First-principles data

barium tin sulfide (BaSnS₂) [No. 62], 119Sn Mössbauer spectrum by r²SCAN+rVV10 → Sn Mössbauer isomer shift with respect to CaSnO₃ or SnO₂ 3.09 mm/s, Sn quadrupole splitting 1.37 mm/s, main component V_zz of the EFG tensor at Sn -16.4 ×10²¹ V/m², Sn quadrupolar asymmetry parameter η_Q 0.24
Sr-Mg-Zn-Sn compound SrMgZnSn₂ [No. 119] by r²SCAN → calculated electronic band gap 0.00 eV
C₂₆H₄₆Si₂ [No. 2] by r²SCAN+rVV10 → electron effective mass m* 5.20 m0
Ag-Al-Sn compound Ag₂AlSn [No. 123] by r²SCAN → colour parameter L* 90, a* 1, color parameter b* -2, chroma (C*_ab) 2
ordered RuSb₀.₅As₁.₅ [No. 6] by r²SCAN → average Bader charge of Ru -0.07 e, average Bader charge of Sb 0.36 e, average Bader charge of As -0.07 e
Sr-Cu-Ga compound SrCu₃Ga [No. 74] by r²SCAN → hyperbolic bandwidth 0.00 eV, average interband ε₂ between 800 and 2500 nm 51
CaZnGa2Al [I-4m2] by r²SCAN → average Bader volume per Ca atom 14.3 Å3, average Bader volume per Zn atom 18.1 Å3, average Bader volume per Ga atom 25.6 Å3, average Bader volume per Al atom 11.9 Å3
strontium rhodium silicide (SrRh₃Si₇) [No. 167] by r²SCAN → real part of the dielectric constant at a wavelength of 633 nm 9.5, imaginary part of the dielectric constant at a wavelength of 633 nm 16